Simulation summary

LDA gives Cl(O) in Ba2IrO4 [P4/mmm, tetragonal] (1 of 16 replaced) (remark: not the ground state; doubtful: the moment doesn't fit the electron count, so bands are partly filled on this k-mesh) a calculated gap between the highest occupied and lowest unoccupied levels of 0.000 eV.
PBEsol gives the (11-20) surface of In2Ga2PSb3 [R-3m] (7.9 Å film) a surface energy γ of 0.49 J m-2.
vdW-DF2 gives the (110) surface of CuBi3O6 [P2/m] (12.6 Å film) a CBM depth below vacuum of 5.05 eV.
HSE12s predicts that Cu6Zn5Al [Cmmm, orthorhombic] has a calculated band gap of 0.00 eV.
PBEsol predicts that neutral v(Sn) (site 6 of 6) in Sn3Ge2 [C2, monoclinic] (30-atom simulation cell, Ge-rich chemical potentials) has an energy of formation of 1.87 eV.
PBEsol+DMFT gives Zn(Co) (site 1 of 2) in FeCo2NiSe6 [R3, rhombohedral] (1 of 6 replaced) a maximum PM-phase persistent d-shell moment of 0.878 μB and a largest instantaneous d-shell moment m_inst of 1.852 μB.
PBEsol gives MoFe4 [P-1, triclinic] a net magnetization of 1.64 μB per atom.
r2SCAN predicts that La4YSe5 [I4/mmm, tetragonal] has an atomic volume of 27.6 Å³ per atom.
PBEsol predicts that MnWIr6 [P-6m2, hexagonal] (remark: not the ground state) has a net magnetization of 0.28 μB per atom.
r2SCAN gives Hf(Ta) in TaWMo4Al2 [R-3m, rhombohedral] (1 of 4 replaced) a substitutional energy of 0.55 eV.
r²SCAN+rVV10 predicts that CaCu2Al2 [P4/nmm, tetragonal] (remark: doubtful) has an electronic density of states near the Fermi level (within about 0.2 eV) of 0.408 states/eV per atom.
HSE06 gives MoBiF6 [R-3, rhombohedral] a net magnetization of 0.38 μB per atom.
HSE06 gives neutral Li(i) in Ba2SnTe3 [P-3m1, trigonal] (24-atom supercell) a calculated maximum gap around the Fermi energy of 1.789 eV and a calculated gap between the highest occupied and lowest unoccupied levels of 0.000 eV.
DSH gives Cd2ZnTe3 [P1, triclinic] a calculated maximum gap around the Fermi energy of 1.716 eV and a calculated gap between the highest occupied and lowest unoccupied levels of 1.716 eV.
HSE12 gives Al substituting for Si in Ti2SiGe3 [C222] (1 in 6) an electronic density of states near the Fermi level (within about 0.4 eV) of 0.275 states/eV per atom.
r²SCAN+D3(BJ) predicts that the MgSc2O(11-20) surface [R3m, rhombohedral] (9.6-Å-thick slab) has an electronic density of states near the Fermi level (within about 0.2 eV) of 0.878 states/eV per atom.
PBEsol predicts that the (100) surface of MoNi8 [I4/mmm] (3.7 Å film) has an electronic density of states near the Fermi level (within about 0.2 eV) of 1.615 states/eV per atom, a spin polarization around the Fermi energy of -58.59 % and a highest spin moment of any atom of 0.672 μB.
EAM (force field) gives the Ag5Cu(10-10) surface [P-3m1, trigonal] (12.3-Å-thick slab) a surface energy γ of 1.04 J m-2.
PBEsol gives Pt6Ni2Al [C2/m, monoclinic] an aggregate compressional wave velocity VP of 4.604 km/s, a transverse elastic wave velocity in the polycrystal of 2.250 km/s and a Debye characteristic temperature from elastic data of 313.4 K.
PBEsol predicts that LaCN2Cl [P21/m] has a compression modulus of 84 GPa.
SOGGA gives a (11-20) surface slab of Rb2K2BeAs2 (~8 Å thick, indexed on the ordered crystal's axes, outermost Be replaced by Fe) a calculated band gap of 0.20 eV.
PBEsol gives SrAgO2 [C2/m, monoclinic] a compression modulus of 92 GPa.
HSE06 predicts that a neutral Sn vacancy in Pb3SnSSe3 [Amm2] (32-atom cell, from the pure elements) has an energy of formation of 1.16 eV.
r2SCAN gives the orthorhombic GdVO3(100) surface (5.6-Å-thick slab) (remark: not the ground state; doubtful: it includes the strain energy of another functional's geometry) a surface energy γ of 1.48 J m-2.